Simulation summary

formula & method & remark & result \\
\hline
a single Ru adatom on two layers of pseudomorphic Ni on Cu(100) & DFT-PBEsol & not checked against measurements; the added element's arrangement is assumed & hopping diffusion barrier in the easiest direction 0.949 eV; barrier for exchange with a surface atom 0.679 eV \\
a single Mn adatom on Ta(110) & r2SCAN+rVV10 & this method missed its lab check on barriers & hopping diffusion barrier in the easiest direction 0.291 eV \\
a single Ir adatom on two layers of pseudomorphic Rh on Ir(111) & DFT-PBEsol & not checked against measurements; functionals disagree on its spin; the added element's arrangement is assumed & hopping diffusion barrier in the easiest direction 0.375 eV \\
Cu adatom on bare AlN(10-10) & HSE06//r2SCAN+rVV10 & the same calculation in r2SCAN+rVV10 missed its lab check on barriers & hopping diffusion barrier in the easiest direction 0.577 eV; hopping diffusion barrier in the second easiest direction 1.192 eV \\
Ir adatom on bare TaC(100) & RPBE & the same calculation in r2SCAN+rVV10 missed its lab check on barriers & hopping diffusion barrier in the easiest direction 0.601 eV \\
W self-adatom on W(110) with 25 at.% Ru in the outermost layer & RPBE & not checked against measurements; the added element's arrangement is assumed & hopping diffusion barrier in the easiest direction 1.187 eV \\
isolated Mo adatom on 2 ML of pseudomorphic Cu on Ru(0001) & RPBE & not checked against measurements; the adatom is metastable, as it's lower once it enters or rearranges the surface; functionals disagree on its spin; the added element's arrangement is assumed & hopping diffusion barrier in the easiest direction 0.006 eV \\
a single Si adatom on TiN(111), with a full layer of NH in the places of the next N & r2SCAN+rVV10 & this method missed its lab check on barriers; an idealized termination & hopping diffusion barrier in the easiest direction 0.837 eV \\
Mo self-adatom on Mo(110) with 25 at.% Si in the outermost layer & RPBE & not checked against measurements; the added element's arrangement is assumed & hopping diffusion barrier in the easiest direction 0.813 eV; barrier for exchange with a surface atom 0.758 eV \\
Co adatom on Co(10-10) & r2SCAN+rVV10 & this method missed its lab check on barriers & hopping diffusion barrier in the easiest direction 0.032 eV; hopping diffusion barrier in the second easiest direction 1.018 eV; barrier for exchange with a surface atom 0.997 eV \\
single silicon atom on the (111) face of aluminum & r2SCAN+rVV10 & this method missed its lab check on barriers & hopping diffusion barrier in the easiest direction 0.041 eV \\
a single Pt adatom on Pt(111) & r2SCAN+rVV10 & this method missed its lab check on barriers; the program warned about an electronic state & hopping diffusion barrier in the easiest direction 0.375 eV \\
single molybdenum atom on the (111) face of silver & RPBE & the same calculation in r2SCAN+rVV10 missed its lab check on barriers & hopping diffusion barrier in the easiest direction 0.027 eV \\
a single C adatom on bare α-Al2O3(0001) & DFT-PBEsol & the same calculation in r2SCAN+rVV10 missed its lab check on barriers & hopping diffusion barrier in the easiest direction 1.118 eV \\
single ruthenium adatom on the (111) surface of rhodium with quarter-monolayer iodine coverage & DFT-PBEsol & not checked against measurements; the adatom is metastable, as it's lower once it enters or rearranges the surface; functionals disagree on its spin; the added element's arrangement is assumed & hopping diffusion barrier in the easiest direction 0.217 eV \\
a single Bi adatom on monolayer MoS2 & HSE06//r2SCAN+rVV10 & the same calculation in r2SCAN+rVV10 missed its lab check on barriers & hopping diffusion barrier in the easiest direction 0.005 eV \\
W monomer on monolayer MoTe$_{2}$ & rev-vdW-DF2 & the same calculation in r2SCAN+rVV10 missed its lab check on barriers; the adatom is metastable, as it's lower once it enters or rearranges the surface; it may sink or react before it hops & hopping diffusion barrier in the easiest direction 0.434 eV \\
one hydrogen atom adsorbed on the bare (001) face of β-phase Mo$_{2}$N & rev-vdW-DF2 & the same calculation in r2SCAN+rVV10 missed its lab check on barriers & hopping diffusion barrier in the easiest direction 0.318 eV; hopping diffusion barrier in the second easiest direction 0.352 eV \\
a single Cu adatom on bare wurtzite ZnO(10-10) & DFT-PBEsol & the same calculation in r2SCAN+rVV10 missed its lab check on barriers & hopping diffusion barrier in the easiest direction 0.279 eV; hopping diffusion barrier in the second easiest direction 0.902 eV \\
single Al adatom on θ-TaN(0001), with a full layer of NH in the places of the next N & RPBE & the same calculation in r2SCAN+rVV10 missed its lab check on barriers; an idealized termination & hopping diffusion barrier in the easiest direction 0.728 eV \\